Calculated properties

| formula | system | theory | remark | result |
|---|---|---|---|---|
| AlHMe2 adsorbed on hydroxylated anatase TiO2(001), with 4.7 terminal OH per nm² | coverage 0.78 per nm², intact | r2SCAN+rVV10 | the real surface's reconstruction is left out; at best metastable, as a reacted form is lower in r2SCAN+rVV10 | deformation energy of the surface 0.68 eV; deformation energy of the adsorbate 0.46 eV; interaction energy of the deformed adsorbate and surface -2.77 eV; nonlocal dispersion term of the adsorption energy -0.30 eV |
| hexafluoroacetylacetone (enol) adsorbed on bare β-Mo2N(001) | undissociated, 0.69 molecules/nm² | r2SCAN+rVV10 | the surface is metastable, as it has a lower form | deformation energy of the surface 0.71 eV; deformation energy of the adsorbate 3.15 eV; interaction energy of the deformed adsorbate and surface -8.01 eV; nonlocal dispersion term of the adsorption energy -0.84 eV |
| Sn(NMe2)4 adsorbed on Ru(0001), with a full layer of H in fcc hollows | undissociated, 0.99 molecules/nm² | r2SCAN+rVV10 | at best metastable, as a reacted form is lower in r2SCAN+rVV10 | deformation energy of the surface 0.02 eV; deformation energy of the adsorbate 0.39 eV; interaction energy of the deformed adsorbate and surface -1.41 eV; nonlocal dispersion term of the adsorption energy -1.01 eV |
| Ru(EtCp)2 adsorbed on bare RuO2(110) | undissociated, 0.85 molecules/nm² | r2SCAN+rVV10 | the slab's magnetism is unchecked; the slab's magnetism is probably much exaggerated | deformation energy of the surface 0.12 eV; deformation energy of the adsorbate 0.27 eV; interaction energy of the deformed adsorbate and surface -2.19 eV; nonlocal dispersion term of the adsorption energy -0.90 eV |
| Ta(NMe2)5 adsorbed on α-cristobalite SiO2(101) with 4.9 single silanols per nm² | undissociated, 0.61 molecules/nm² | r2SCAN+rVV10 | at best metastable, as a reacted form is lower in r2SCAN+rVV10 | deformation energy of the surface 0.13 eV; deformation energy of the adsorbate 0.16 eV; interaction energy of the deformed adsorbate and surface -1.21 eV; nonlocal dispersion term of the adsorption energy -0.54 eV |
| octafluorocyclobutane adsorbed on hydroxylated wurtzite ZnO(10-10), with 3.0 terminal OH, 3.0 bridging OH and 3.0 H2O per nm² | undissociated, 0.75 molecules/nm² | r2SCAN+rVV10 | - | deformation energy of the surface 0.01 eV; deformation energy of the adsorbate 0.02 eV; interaction energy of the deformed adsorbate and surface -0.59 eV; nonlocal dispersion term of the adsorption energy -0.35 eV |
| AlCl3 adsorbed on bare Co(0001) | coverage 1.19 per nm², intact | r2SCAN+rVV10 | at best metastable, as a reacted form is lower in r2SCAN+rVV10 | deformation energy of the surface 0.46 eV; deformation energy of the adsorbate 0.98 eV; interaction energy of the deformed adsorbate and surface -3.34 eV; nonlocal dispersion term of the adsorption energy -0.51 eV; zero-point energy change on adsorption 0.00 eV; highest harmonic wavenumber of the adsorbate 438 cm-1 |
| adsorption system of MoF6 on hydroxylated Al2O3(0001) (α phase), 15.3 bridging OH nm^-2 | undissociated, 0.73 molecules/nm² | r2SCAN+rVV10 | a bond of the surface opens | deformation energy of the surface 1.78 eV; deformation energy of the adsorbate 2.89 eV; interaction energy of the deformed adsorbate and surface -5.53 eV; nonlocal dispersion term of the adsorption energy -0.40 eV |
| WCl5 on unpassivated, bare Mo(110) | undissociated, 0.89 molecules/nm² | r2SCAN+rVV10 | at best metastable, as a reacted form is lower in r2SCAN+rVV10 | deformation energy of the surface 0.29 eV; deformation energy of the adsorbate 2.93 eV; interaction energy of the deformed adsorbate and surface -9.27 eV; nonlocal dispersion term of the adsorption energy -0.88 eV; zero-point energy change on adsorption 0.01 eV; highest harmonic wavenumber of the adsorbate 318 cm-1 |
| H2S on O-precovered W(110) (half monolayer, threefold hollows, 2×1 periodicity) | undissociated, 0.88 molecules/nm² | r2SCAN+rVV10 | at best metastable, as a reacted form is lower in r2SCAN+rVV10 | deformation energy of the surface 0.22 eV; deformation energy of the adsorbate 0.01 eV; interaction energy of the deformed adsorbate and surface -0.99 eV; nonlocal dispersion term of the adsorption energy -0.24 eV; zero-point energy change on adsorption 0.09 eV; highest harmonic wavenumber of the adsorbate 2569 cm-1 |
| benzaldehyde adsorbed on diamond(100)-(2×1), with one H on each dimer atom | undissociated, 0.99 molecules/nm² | r2SCAN+rVV10 | - | deformation energy of the surface 0.00 eV; deformation energy of the adsorbate 0.00 eV; interaction energy of the deformed adsorbate and surface -0.52 eV; nonlocal dispersion term of the adsorption energy -0.40 eV |
| atomic F adsorbed on the clean TaC(100) surface | surface coverage 0.78 /nm² | r2SCAN+rVV10 | - | deformation energy of the surface 0.65 eV; interaction energy of the deformed adsorbate and surface -6.11 eV; nonlocal dispersion term of the adsorption energy -0.05 eV; zero-point energy change on adsorption 0.05 eV; highest harmonic wavenumber of the adsorbate 570 cm-1 |
| SiF4 adsorbed on Si(111), with one CH3 on each top Si atom | coverage 0.87 per nm², intact | r2SCAN+rVV10 | - | deformation energy of the surface 0.00 eV; deformation energy of the adsorbate 0.00 eV; interaction energy of the deformed adsorbate and surface -0.22 eV; nonlocal dispersion term of the adsorption energy -0.13 eV; zero-point energy change on adsorption 0.01 eV; highest harmonic wavenumber of the adsorbate 1021 cm-1 |
| SiHMe3 adsorbed on bare monoclinic HfO2(-111) | undissociated, 0.76 molecules/nm² | r2SCAN+rVV10 | - | deformation energy of the surface 0.14 eV; deformation energy of the adsorbate 0.09 eV; interaction energy of the deformed adsorbate and surface -1.15 eV; nonlocal dispersion term of the adsorption energy -0.42 eV |
| AlBr3 on unpassivated, bare Cu(111) | undissociated, 1.14 molecules/nm² | r2SCAN+rVV10 | - | deformation energy of the surface 0.06 eV; deformation energy of the adsorbate 1.88 eV; interaction energy of the deformed adsorbate and surface -3.94 eV; nonlocal dispersion term of the adsorption energy -0.58 eV; zero-point energy change on adsorption -0.01 eV; highest harmonic wavenumber of the adsorbate 450 cm-1 |
| benzene adsorbed on Si0.5Ge0.5(100)-(2×1), with one H on each dimer atom | undissociated, 0.82 molecules/nm² | r2SCAN+rVV10 | one random arrangement of the alloy | deformation energy of the surface 0.00 eV; deformation energy of the adsorbate 0.00 eV; interaction energy of the deformed adsorbate and surface -0.28 eV; nonlocal dispersion term of the adsorption energy -0.21 eV |
| XeF2 on AlN(0001) with 75% of top Al sites capped by NH2 and 25% by NH3 | undissociated, 1.00 molecules/nm² | r2SCAN+rVV10 | the slab has an unscreened polarization field; at best metastable, as a reacted form is lower in r2SCAN+rVV10 | deformation energy of the surface 0.01 eV; deformation energy of the adsorbate 0.00 eV; interaction energy of the deformed adsorbate and surface -0.34 eV; nonlocal dispersion term of the adsorption energy -0.18 eV; zero-point energy change on adsorption 0.01 eV; highest harmonic wavenumber of the adsorbate 534 cm-1 |
| 1,2,4-triazole adsorbed on bare TiN(100) | undissociated, 0.86 molecules/nm² | r2SCAN+rVV10 | - | deformation energy of the surface 0.09 eV; deformation energy of the adsorbate 0.04 eV; interaction energy of the deformed adsorbate and surface -1.27 eV; nonlocal dispersion term of the adsorption energy -0.29 eV |
| CF2 on the bare GaN(10-10) surface | undissociated, 1.01 molecules/nm² | r2SCAN+rVV10 | a bond of the surface opens | deformation energy of the surface 2.04 eV; deformation energy of the adsorbate 0.18 eV; interaction energy of the deformed adsorbate and surface -4.91 eV; nonlocal dispersion term of the adsorption energy -0.19 eV; zero-point energy change on adsorption 0.11 eV; highest harmonic wavenumber of the adsorbate 1159 cm-1 |
| Ti(OMe)4 adsorbed on bare RuAl(110) | undissociated, 1.00 molecules/nm² | r2SCAN+rVV10 | - | deformation energy of the surface 0.33 eV; deformation energy of the adsorbate 3.21 eV; interaction energy of the deformed adsorbate and surface -6.28 eV; nonlocal dispersion term of the adsorption energy -0.88 eV |
| O adatom on Cl-terminated Ge(111), each top Ge atom bearing one Cl | surface coverage 0.80 /nm² | r2SCAN+rVV10 | a bond of the surface opens | deformation energy of the surface 1.44 eV; interaction energy of the deformed adsorbate and surface -5.80 eV; nonlocal dispersion term of the adsorption energy -0.10 eV; zero-point energy change on adsorption 0.08 eV; highest harmonic wavenumber of the adsorbate 861 cm-1 |
| H2O adsorbed on zinc-blende ZnS(110), with one H2S for each top Zn, a third of them split into SH and H | undissociated, 0.82 molecules/nm² | r2SCAN+rVV10 | the surface is metastable, as it has a lower form | deformation energy of the surface 0.12 eV; deformation energy of the adsorbate 0.01 eV; interaction energy of the deformed adsorbate and surface -0.64 eV; nonlocal dispersion term of the adsorption energy -0.09 eV; zero-point energy change on adsorption 0.08 eV; highest harmonic wavenumber of the adsorbate 3728 cm-1 |
| H2O2 adsorbed on Ir(111), with a quarter layer of O in fcc hollows (2×2) | coverage 0.98 per nm², intact | r2SCAN+rVV10 | at best metastable, as a reacted form is lower in r2SCAN+rVV10 | deformation energy of the surface 0.06 eV; deformation energy of the adsorbate 0.02 eV; interaction energy of the deformed adsorbate and surface -1.09 eV; nonlocal dispersion term of the adsorption energy -0.24 eV; zero-point energy change on adsorption 0.06 eV; highest harmonic wavenumber of the adsorbate 3597 cm-1 |
| ZnEt2 adsorbed on bare bixbyite Y2O3(111) | undissociated, 0.52 molecules/nm² | r2SCAN+rVV10 | - | deformation energy of the surface 0.22 eV; deformation energy of the adsorbate 0.52 eV; interaction energy of the deformed adsorbate and surface -2.64 eV; nonlocal dispersion term of the adsorption energy -0.52 eV |